compound & method & c-axis resistivity–mean free path product [10⁻¹⁶ Ω m²] \\
\hline
δ-WC & GGA-PBE & 30.08 \\